{"formula": "CuAu-I ordered In0.5Ga0.5As", "case": "pair made of hydrogen at an interstitial site and a zinc substitutional on gallium, an ordered alloy, in its lowest form at each charge", "xc": "DD-r2SCAN", "remark": "not checked against measurements", "lowest principal value of the elastic dipole (positive if it expands the crystal) (charge 0) [eV]": 3.4, "middle principal value of the elastic dipole (positive if it expands the crystal) (charge 0) [eV]": 3.5, "highest principal value of the elastic dipole (positive if it expands the crystal) (charge 0) [eV]": 6.6}
{"formula": "MoN", "sg": "Pnma", "case": "dissolved Fe, rich limits set by the pure elements or spontaneous vacancies, ignoring other compounds", "xc": "PBEsol on r2SCAN geometries", "remark": "not checked against measurements; the perfect host can distort, which makes this less sure; this route is in doubt", "equilibrium activation energy of diffusion as an interstitial, from its most stable site (Mo-rich) [eV]": 6.05, "equilibrium activation energy of diffusion as an interstitial, from its most stable site (N-rich) [eV]": 7.12}
{"formula": "first-order saddle point on the gas-phase protolysis pathway from BBr3 + H2O2 to BBr2OOH + HBr", "case": "singlet path", "xc": "ωB97X-D3(BJ)", "magnitude of the imaginary frequency [cm-1]": 1196, "total Hirshfeld charge on the first reactant's atoms [e]": -0.08}
{"formula": "amorphous In-Ga-Zn oxide (In:Ga:Zn = 1:1:4)", "case": "O atom (bonded to 2 Ga and 2 Zn; to 2 Ga and 1 Zn without the defect; 3.18 Å from the defect) at an O vacancy (charge 0; the missing O was bonded to 4 Zn; nearest metals Zn at 1.6 Å, Zn at 1.7 Å, Zn at 1.8 Å, Zn at 1.8 Å and Ga at 3.5 Å)", "xc": "r2SCAN meta-GGA", "remark": "such values missed their lab check; a learned potential made the glass", "quadrupole coupling C_Q of ¹⁷O [MHz]": 4.20, "field-gradient asymmetry η": 0.56}
{"formula": "alpha-quartz SiO2", "sg": "P3221", "case": "C on O's site next to Sn on Si's site, in its lowest form at each charge", "xc": "r2SCAN meta-GGA", "remark": "the spin is unsure; not checked against measurements", "lowest principal value of the elastic dipole (positive if it expands the crystal) (charge 0) [eV]": 1.6, "middle principal value of the elastic dipole (positive if it expands the crystal) (charge 0) [eV]": 4.6, "highest principal value of the elastic dipole (positive if it expands the crystal) (charge 0) [eV]": 10.7}
{"formula": "amorphous InGaZnO_x (In/Ga/Zn molar ratio 1/3/6)", "case": "hydroxyl's H at interstitial H (charge -1; with two electrons trapped on metals)", "xc": "LAK on r2SCAN geometries", "remark": "such values missed their lab check, which had only other elements; a learned potential made the glass; some sites may ionize in a larger cell; some sites include a lasting rearrangement of the glass; most sites are probably less stable than at charge +1", "size of the quadrupole coupling C_Q of ²H (mean over 32 sites) [MHz]": 0.243, "size of the quadrupole coupling C_Q of ²H (lowest of 32 sites) [MHz]": 0.182, "size of the quadrupole coupling C_Q of ²H (highest of 32 sites) [MHz]": 0.303, "scatter (1σ) of the size of the quadrupole coupling C_Q of ²H (over 32 sites) [MHz]": 0.036, "size of the quadrupole coupling C_Q of ²H (mean over the 7 sites where its O is bonded to 1 Ga and 1 Zn) [MHz]": 0.257, "size of the quadrupole coupling C_Q of ²H (mean over the 9 sites where its O is bonded to 1 Ga and 2 Zn) [MHz]": 0.239}
{"formula": "amorphous InGaZnO_x (In/Ga/Zn molar ratio 2/1/2)", "case": "O atom (bonded to 2 In and 1 Ga; 3.30 Å from the defect) at an O vacancy (charge +2; the missing O was bonded to 2 In, 1 Ga and 1 Zn; nearest metals Ga at 2.1 Å, Zn at 2.4 Å, In at 2.4 Å, In at 2.7 Å and Ga at 3.0 Å)", "xc": "HSE06 on r2SCAN geometries", "remark": "such values missed their lab check; a learned potential made the glass; includes a lasting rearrangement of the glass", "quadrupole coupling C_Q of ¹⁷O [MHz]": 4.75}
{"formula": "cubic ordered Ga0.875Al0.125As", "sg": "F-43m", "case": "calcium substitutional on aluminum, an ordered alloy, with the pure elements as reservoirs", "xc": "HSE06 hybrid DFT", "remark": "not checked against measurements", "formation energy with Fermi level in mid gap [eV]": 0.98, "most stable charge with Fermi level in mid gap [e]": -1, "formation energy with Fermi level at valence band top (charge 0) [eV]": 1.45, "formation energy with Fermi level at valence band top (charge -1) [eV]": 1.73}
{"formula": "V_O filled by one H in amorphous Sn-Zn-O, Sn:Zn = 1:1", "xc": "DD-PBE0", "remark": "a learned potential made the glass; not checked against measurements; leaves out levels buried in the valence band; some of its traps are shallow in r2SCAN, and may ionise in a larger cell", "standard deviation over sites of the filled Kohn-Sham defect level (charge -1) [eV]": 0.48}
{"formula": "AlI4* → AlI3* + I* on Al/Cu-terminated η2-CuAl(001) (axes b < c < a)", "xc": "rev-vdW-DF2", "remark": "this method missed its lab check", "activation barrier from the adsorbed reactant [eV]": 0.03}
{"formula": "gaseous Zn(OEt)2", "case": "name: diethoxozinc", "xc": "binary-encounter-Bethe (BEB) theory on G0W0 levels//ωB97X-D3(BJ)", "remark": "not checked against measurements", "electron-impact ionization rate coefficient (Maxwellian electrons, kT = 2 eV) [m³/s]": 3.3e-16, "electron-impact ionization rate coefficient (Maxwellian electrons, kT = 3 eV) [m³/s]": 2.9e-15, "electron-impact ionization rate coefficient (Maxwellian electrons, kT = 5 eV) [m³/s]": 2e-14, "electron-impact ionization rate coefficient (Maxwellian electrons, kT = 10 eV) [m³/s]": 1.1e-13}
{"formula": "rutile GeO2", "sg": "P42/mnm", "case": "As on Ge's site next to As on Ge's site, charge +1, spin 1/2, about C2v symmetry, nucleus: As with 6 O at 1.81 to 1.87 Å, part of the defect, 2.95 Å from the atom with the most spin", "xc": "DD-PBE0 on HSE06 geometries", "remark": "this charge is never the stable one; the isotropic part lacks core polarization", "isotropic ⁷⁵As hyperfine coupling a [MHz]": 366, "axial ⁷⁵As hyperfine coupling b (A∥ = a + 2b) [MHz]": 0.58}
{"formula": "amorphous In-Ga-Zn oxide (In:Ga:Zn = 5:1:6)", "case": "O atom (bonded to 1 In and 3 Zn; 3.50 Å from the defect) at interstitial H (charge -1; as a hydroxyl; nearest metals Zn at 2.3 Å, Zn at 2.4 Å, Zn at 2.5 Å, In at 2.9 Å and Zn at 2.9 Å)", "xc": "r2SCAN meta-GGA", "remark": "such values missed their lab check; a learned potential made the glass; it may ionize in a larger cell; metals trap two of the electrons, and in HSE06 such forms are almost never as stable as charge +1; includes a lasting rearrangement of the glass", "quadrupole coupling C_Q of ¹⁷O [MHz]": 3.39, "field-gradient asymmetry η": 0.78}
{"formula": "hexagonal La2O3", "sg": "P-3m1", "case": "Ge on La's site, net spin 0 μB at charge +1 and 1 μB at charge 0", "xc": "r2SCAN meta-GGA", "remark": "one charge is never the lowest (negative U); the host also self-traps holes; such values missed their lab check", "emission width at 0 K (hole capture at charge 0) [eV]": 0.57}
{"formula": "amorphous InGaZnO_x (In/Ga/Zn molar ratio 2/1/3)", "case": "In atom (bonded to 5 O at 2.11 to 2.25 Å), defect-free, quenched sample 4", "xc": "r2SCAN meta-GGA", "remark": "such values missed their lab check, which had only other elements; a learned potential made the glass", "quadrupole coupling C_Q of ¹¹⁵In [MHz]": 208, "field-gradient asymmetry η": 0.60}
{"formula": "MoC", "sg": "P-6m2", "case": "Ni migration by the vacancy mechanism, on Mo's site, paired with a vacancy of Mo", "xc": "r2SCAN meta-GGA", "remark": "not checked against measurements", "solute-vacancy binding energy (positive if they attract) [eV]": 0.47}
{"formula": "CH3C(CH)O* → CH2C(CH)O* + H* on Al/Ru-terminated RuAl(110)", "xc": "RPBE//rev-vdW-DF2", "activation barrier from the adsorbed reactant [eV]": 0.77}
{"formula": "N on Si's site near the interface of SiO2 on the polar faces of 4H-SiC", "case": "0.6 Å into the 4H-SiC from interface 2, the C face, (000-1), of 4H-SiC against SiO2, at a site bonded to 4 C", "xc": "HSE06 hybrid DFT", "remark": "one site in one model", "net spin moment (charge state -2) [μB]": 1, "length of the N atom's shortest bond, to C (charge state -2) [Å]": 1.419, "intrinsic atomic orbital (IAO) charge of the N atom (charge state -2) [e]": -0.77, "largest Hirshfeld spin of one atom, on C (charge state -2) [μB]": 0.41}
{"formula": "N impurity replacing O at the 180° DW on (010) in the polar o-phase (Pca2_1) of HfO2", "case": "with the tetragonal pattern kept and the polar layers in register, at -2% biaxial strain across the polar axis, charge -1, defect at (0.25, 0.75, 0.25) of the non-polar parent's cell, 3-fold O site, one defect per 52 Å² of wall, wall moving with oxygen staying in its cation tetrahedron", "xc": "PBEsol on r2SCAN+rVV10 geometries", "remark": "not checked against measurements; the wall slides freely from some places; uncorrected for its images' field, which can attract the wall", "highest overall climb for the wall to pass the defect (easier direction) [eV]": 0.523, "highest overall climb for the wall to pass the defect (harder direction) [eV]": 0.523}
{"formula": "V_O–N complex near the a-Al2O3/bixbyite In2O3(001) interface", "case": "2.4 Å into the bixbyite In2O3 from interface 1", "xc": "r2SCAN meta-GGA", "remark": "one site in one model; a metastable level in HSE06; includes a wider rearrangement of the stack; the same calculation in HSE06 missed its lab check", "transition level above valence band of bixbyite In2O3 (+2/+1) [eV]": 0.93}
{"formula": "amorphous Ga-Zn oxide (Ga:Zn = 1:2)", "case": "O atom (bonded to 2 Ga and 1 Zn; 2.59 Å from the defect) at interstitial H (charge -1; as H on metal; nearest metals Zn at 1.6 Å, Zn at 1.7 Å, Zn at 2.9 Å, Zn at 3.1 Å and Ga at 3.2 Å)", "xc": "HSE06 on r2SCAN geometries", "remark": "such values missed their lab check; a learned potential made the glass; usually not the lowest form at this charge", "quadrupole coupling C_Q of ¹⁷O [MHz]": 6.12}
{"formula": "gaseous ZrCp(NH2)2", "case": "name: diamido(cyclopentadienyl)zirconium", "xc": "G0W0@ωB97X-D3(BJ)//ωB97X-D3(BJ)", "remark": "not checked against measurements", "binding energy of occupied level 1 (counted from the highest, with levels of like energy grouped) [eV]": 5.6, "binding energy of occupied level 2 (counted from the highest, with levels of like energy grouped) [eV]": 8.9, "binding energy of occupied level 3 (counted from the highest, with levels of like energy grouped) [eV]": 9.0, "binding energy of occupied level 4 (counted from the highest, with levels of like energy grouped) [eV]": 9.3, "binding energy of occupied level 5 (counted from the highest, with levels of like energy grouped) [eV]": 12.2, "binding energy of occupied level 6 (counted from the highest, with levels of like energy grouped) [eV]": 13.1}
{"formula": "step with initial state CN* and final state C* + N* on Rh (100)", "xc": "harmonic transition-state theory on optB88-vdW//rev-vdW-DF2", "remark": "the same calculation in rev-vdW-DF2 missed its lab check on barriers", "log10 of the forward rate constant in s⁻¹ (200 °C)": -5.7, "log10 of the forward rate constant in s⁻¹ (300 °C)": -2.5, "log10 of the forward rate constant in s⁻¹ (400 °C)": -0.2, "log10 of the backward rate constant in s⁻¹ (300 °C, per site at unit coverages)": -6.5}
{"formula": "zinc monoxide", "case": "pair made of hydrogen at an interstitial site and a silicon substitutional on zinc, net spin 1 μB at charge +2 and 0 μB at charge +1", "xc": "r2SCAN meta-GGA", "remark": "one charge is never the lowest (negative U); the pair isn't bound at some charges; this method missed its lab check", "transition level above valence band (+2/+1) [eV]": 0.30, "transition level below conduction band (+2/+1) [eV]": 0.96}
{"formula": "H-terminated 4H-SiC(0001) (one H per top Si atom) after adsorption of 6.1 HF per nm²", "case": "0.98 nm² cell", "xc": "r2SCAN+rVV10", "remark": "a rebuilt layer, which a real surface needn't reach; from a provisional projection; on the hexagonally stacked one of this polytype's two terraces", "mean ICOHP of the intact back bonds to C before the modification (surface Si bonded to 1 F of the added atoms) [eV]": -7.02, "mean ICOHP of the intact back bonds to C after the modification (surface Si bonded to 1 F of the added atoms) [eV]": -7.42}
{"formula": "indium monophosphide", "case": "pair made of a sulfur substitutional on phosphorus and a nitrogen substitutional on phosphorus, charge +1, Cs symmetry, local vibrational mode: the highest of 3, mainly a stretch of In-N", "xc": "RPBE at r2SCAN's lattice", "harmonic wavenumber (64-site cell, one k-point) [cm-1]": 454}
{"formula": "wet-etch reaction in which aqueous OH⁻ breaks the Ge-Ge bond of germanium modeled as a Ge(OH)F2-GeH3 cluster", "case": "3 further explicit waters, etchant at 1 mol/L, associative path", "xc": "ωB97M-V/SMD//B3LYP-D4", "remark": "this method missed its lab check", "electronic energy of the product complex relative to the separated reactants [kJ/mol]": -131.0}
{"formula": "monoclinic hafnium(IV) oxide", "case": "pair made of hydrogen at an interstitial site and a tin substitutional on hafnium, net spin 0 μB at charge -1 and 1 μB at charge -2, in a metastable form at charge -2", "xc": "HISS", "remark": "one charge is never the lowest (negative U); the pair isn't bound at some charges", "mass-weighted displacement ΔQ between the charge states (-1/-2) [amu^½ Å]": 2.35, "largest displacement of an atom between the charge states (-1/-2) [Å]": 0.26}
{"formula": "amorphous InZnO_x (In/Zn = 2/1)", "case": "O atom (neighbours Zn at 1.92 Å (which has 4 O), In at 2.07 Å (6 O), In at 2.09 Å (5 O)), defect-free, quenched sample 4", "xc": "r2SCAN ΔSCF", "remark": "not checked against measurements; a learned potential made the glass", "core-level O 1s binding-energy shift (relative to its element's mean in the defect-free film) [eV]": -0.58}
{"formula": "amorphous InGaZnO_x (In/Ga/Zn molar ratio 1/1/2)", "case": "Zn atom (bonded to 5 O; to 4 O without the defect; 2.62 Å from the defect) at interstitial H (charge -1; as a hydroxyl; nearest metals Zn at 2.5 Å, Zn at 2.6 Å, Zn at 2.6 Å, Zn at 2.6 Å and In at 2.7 Å)", "xc": "r2SCAN meta-GGA", "remark": "not checked against measurements; a learned potential made the glass; it may ionize in a larger cell; metals trap two of the electrons, and in HSE06 such forms are almost never as stable as charge +1; includes a lasting rearrangement of the glass; without the cell's charged background, about 0.2 eV higher per unit of positive charge; with the core hole its sign may differ", "initial-state Zn 1s binding-energy shift (relative to its element's mean in the defect-free film) [eV]": -0.75, "initial-state Zn 1s binding-energy shift (relative to the same atom without the defect) [eV]": -0.59}
{"formula": "Al(CH3CH(CH2)CH3)Cl2* → Al(CH3CH(CH2)CH3)Cl* + Cl* on the Al-terminated Ni2Al3(10-11) surface", "xc": "rev-vdW-DF2", "remark": "this method puts whole depositions too far uphill", "reaction energy (each species adsorbed separately) [eV]": 0.15}
{"formula": "polar Pca2₁ Hf0.5Zr0.5O2 with cation-site La and anion-site H fractions of 3.12% and 1.56% respectively", "case": "stress-free, one quasi-random Zr16Hf15LaO63H cell, uniform polarization reversal with the polar and spacer layers swapping roles", "xc": "DFT (PBEsol)", "remark": "the same calculation in r2SCAN+rVV10 missed its lab check; another path to the same state is lower; real films switch at far lower fields", "intrinsic coercive field from the path's steepest slope (forward) [MV/cm]": 15.9, "intrinsic coercive field from the path's steepest slope (backward) [MV/cm]": 13.8}